At the LAK on r2SCAN geometries level, sulfur-doped cubic BN (space group F-43m), 6.25% N-site substitution, 5.3×10²¹ cm⁻³ (regularly spaced neutral dopants, constrained to the pristine r2SCAN cell, no SO coupling) (remark: the same calculation in HSE06 missed its lab check) shows an electron optical mass of 0.523 m₀ and an unscreened free-carrier plasma energy of 3.75 eV.